DFT results

## GaHf2GeTe2 [No. 194]
r2SCAN+rVV10 results
formation energy from the elements: -0.64 eV per atom

## radium indium tantalum oxide (Ra2InTaO6) [No. 225]
DFT-r2SCAN results
elastic shear modulus: 86 GPa
Young's modulus (Y): 217 GPa

## AcBiO2Te [No. 107], (103) surface plane
r2SCAN+rVV10 results
specific surface energy: 0.75 J/m²

## tetragonal BaO2 [No. 139]
r2SCAN+rVV10 results
elastic shear modulus: 42 GPa
Young's modulus (Y): 107 GPa

## TlBa2NbO6 [R-3], (11-20) surface
DFT-r2SCAN results
specific surface energy: 1.02 J/m²

## Al7TiV7BO28 [P1]
DFT-HSE06 results
remark: the magnetic order is undecided
maximum on-site magnetic moment: 1.42 μ_B
net magnetization: 0.17 T
E(lowest non-FM order) − E(FM): 0.0 meV per magnetic atom

## As2O5 [No. 15]
DFT-r2SCAN results
optical dielectric constant calculated with r2SCAN: 3.61

## AlTiSbO6 [No. 30], (113) surface plane
DFT-r2SCAN results
specific surface energy: 1.43 J/m²

## manganese technetium nitride (Mn15TcN16) [No. 229]
DFT-r2SCAN results
theoretical band gap: 0.00 eV

## bismuth gold telluride (Bi4AuTe3) [No. 166]
r2SCAN+rVV10 results
volume: 31.9 Å3/atom

## CuMg8Mn7O24 [P-1]
r2SCAN+U results
E_hull (compound itself excluded from the hull): 26 meV per atom

## ScZrNi intermetallic [No. 127], compare: structure
RPBE results
bandgap computed using the RPBE functional: 0.00 eV

## UO2(SO4) [P21/c]
r2SCAN+rVV10 results
K0: 33 GPa

## BaMg3Ga2Ge2O10Cl2 [No. 5], carriers: electrons
DFT-HSE06 results
HSE06 conduction-band effective mass in the light-mass direction: 0.36 mₑ
largest principal electron effective mass (HSE06): 0.41 mₑ
assured electron density-of-states effective mass (HSE06): 0.37 mₑ
electron Fermi-surface complexity factor calculated with the HSE06 hybrid functional: 1
assured electron Fermi-surface complexity factor Nv*K* at the HSE06 level: 1
minimum vertical separation between the two lowest conduction bands near the CBM (HSE06): 1.43 eV

## strontium palladium selenide (Sr4PdSe3) [No. 166]
r2SCAN+rVV10 results
K0: 45 GPa

## HfInB [P-6m2]
r2SCAN+rVV10 results
crystallographic density Dx: 10.27 g/cm3
cohesive energy (E_coh): 5.84 eV per atom
DOS at the Fermi level: 0.406 per eV per atom